DFT results

crystal  space group  method  remark  result
LuInTe2  R3m  DFT-r2SCAN  doubtful: the gap is so narrow that the bands may be inverted  directionally averaged hole effective mass (harmonic mean) 0.187 m₀
CdSb2S4  C2/m  r²SCAN+rVV10  -  directionally averaged hole effective mass (harmonic mean) 0.752 m₀
RbNaTeBr4Cl2  C2  DFT-PBEsol  doubtful  directionally averaged hole effective mass (harmonic mean) 5.976 m₀
Cs2Na3LiAs2  Pm  WC  doubtful: the gap is so narrow that the bands may be inverted  directionally averaged hole effective mass (harmonic mean) 0.924 m₀
Rb6Te2SeS  P3  DFT-PBEsol  -  directionally averaged hole effective mass (harmonic mean) 1.455 m₀; G_VRH 8.38 GPa; E_VRH 21.25 GPa; elastic constant C11 25.55 GPa; elastic constant C12 10.82 GPa
KIn3F4  Pm  mBJ  -  directionally averaged hole effective mass (harmonic mean) 0.860 m₀
YPbO2Cl  I4mm  DFT-r2SCAN  doubtful  directionally averaged hole effective mass (harmonic mean) 1.384 m₀
SnGeSSe  R3m  MS0  -  directionally averaged hole effective mass (harmonic mean) 0.291 m₀
Cu2AgVTe4  P-42m  DFT-r2SCAN  -  directionally averaged hole effective mass (harmonic mean) 0.454 m₀; G_VRH 15.10 GPa; E_VRH 38.45 GPa; maximum phonon frequency at Γ (simulation cell) 282.7 cm⁻¹; Poisson's ratio (Voigt–Reuss–Hill average) 0.273; longitudinal acoustic velocity (polycrystalline average) 2.856 km/s
MgCd3Se3S  R3m  r²SCAN+D3(BJ)-ATM  -  directionally averaged hole effective mass (harmonic mean) 0.364 m₀; maximum phonon frequency at Γ (simulation cell) 324.2 cm⁻¹; ΔH_mix relative to MgCd3S4 (P-43m) and MgCd3Se4 (P-43m) 4.089 meV/atom
Cd2Mg3STe4  R3m  DFT-PBEsol  -  directionally averaged hole effective mass (harmonic mean) 0.335 m₀; G_VRH 12.64 GPa; E_VRH 34.32 GPa; elastic constant C11 60.63 GPa; elastic constant C12 30.74 GPa
K2InCl5  C2  r²SCAN+D4  -  directionally averaged hole effective mass (harmonic mean) 4.141 m₀
NbMnFeSn  F-43m  DFT-r2SCAN  -  directionally averaged hole effective mass (harmonic mean) 0.578 m₀
Cs2CaCd2S4  C2/m  WC  -  directionally averaged hole effective mass (harmonic mean) 0.768 m₀
TiRhAs  F-43m  SCAN+rVV10  -  directionally averaged hole effective mass (harmonic mean) 0.538 m₀
Zr3Pt4P4  I-42m  DFT-PBEsol  -  directionally averaged hole effective mass (harmonic mean) 0.286 m₀; G_VRH 39.43 GPa; E_VRH 107.6 GPa; elastic constant C11 169.2 GPa; elastic constant C12 117.6 GPa
LiAgCl2  I-42d  DFT-PBEsol  -  directionally averaged hole effective mass (harmonic mean) 2.549 m₀; G_VRH 4.58 GPa; E_VRH 13.07 GPa; elastic constant C11 33.52 GPa; elastic constant C12 28.78 GPa
CaSn2S3  P-3m1  DFT-r2SCAN  -  directionally averaged hole effective mass (harmonic mean) 0.207 m₀
In4BP5  I-4m2  EV93  -  directionally averaged hole effective mass (harmonic mean) 0.207 m₀
Sn2Cd3SSe4  Imm2  DFT-r2SCAN  doubtful  directionally averaged hole effective mass (harmonic mean) 0.831 m₀
Cd5ZnSeS3Te2  Cm  DFT-PBEsol  -  directionally averaged hole effective mass (harmonic mean) 0.208 m₀; G_VRH 16.88 GPa; E_VRH 45.79 GPa; maximum phonon frequency at Γ (simulation cell) 293.1 cm⁻¹; ΔH_mix relative to Cd5ZnSe4Te2 (Cm) and Cd5ZnS4Te2 (Cm) -0.908 meV/atom; Poisson's ratio (Voigt–Reuss–Hill average) 0.356
NaLaSe2  P-3m1  DFT (LDA)  -  directionally averaged hole effective mass (harmonic mean) 0.588 m₀
Sr2Ca2Zn2BiAs3  Cm  DFT-r2SCAN  -  directionally averaged hole effective mass (harmonic mean) 0.179 m₀; maximum phonon frequency at Γ (simulation cell) 251.8 cm⁻¹; ΔH_mix relative to SrCaZnAs2 (Cmc21) and SrCaZnBi2 (Cmc21) 13.07 meV/atom
Cs5AgCl4  I4/mmm  DFT-r2SCAN  -  directionally averaged hole effective mass (harmonic mean) 0.573 m₀
CsGaGeSeS3  P1  DFT-PBEsol  doubtful  directionally averaged hole effective mass (harmonic mean) 1.736 m₀
In2ScAlAs4  R3m  DFT-r2SCAN  -  directionally averaged hole effective mass (harmonic mean) 0.309 m₀
Cs3RbAu4  Pm-3m  DFT-r2SCAN  -  directionally averaged hole effective mass (harmonic mean) 0.563 m₀
Ag2HfWO6  R-3  r²SCAN+D3(BJ)  -  directionally averaged hole effective mass (harmonic mean) 2.029 m₀
Ag2HgSnS2Se2  C2  HLE17  -  directionally averaged hole effective mass (harmonic mean) 0.300 m₀
BaCa2C3N6  C2/m  DFT-PBEsol  -  directionally averaged hole effective mass (harmonic mean) 0.915 m₀; G_VRH 16.77 GPa; E_VRH 46.37 GPa; maximum phonon frequency at Γ (simulation cell) 2053 cm⁻¹; ΔH_mix relative to CaCN2 (R-3m) and BaCN2 (R-3m) 11.76 meV/atom; Poisson's ratio (Voigt–Reuss–Hill average) 0.382
SrSeS  Cmcm  r²SCAN+D3(BJ)  -  directionally averaged hole effective mass (harmonic mean) 0.623 m₀
Ca2Li2SeTeF2  P4mm  DFT-r2SCAN  doubtful  directionally averaged hole effective mass (harmonic mean) 0.619 m₀